* L11 CuNi, (11-20) surface plane, film thickness 7.5 Å: SevenNet-0 (machine-learned potential) surface energy per unit area 1.73 J/m2